1. Ga5InP4As2 (space group Cm): GFN1-xTB (tight binding) incompressibility 67 GPa
2. Ti3W2Cu5 (space group P3m1), at 10 GPa: r2SCAN (remark: doubtful) unit-cell parameter c 21.85 Å